Calculated properties

With r²SCAN+rVV10, we obtain for tetragonal SrTiO3(001) (SrO termination), clean at the outset, carrying 0.8 adsorbed HF per nm² (1.21 nm² cell) a valence band maximum of the slab's upper half relative to vacuum of -4.65 eV and a CBM of the slab's upper half vs. vacuum of -2.15 eV.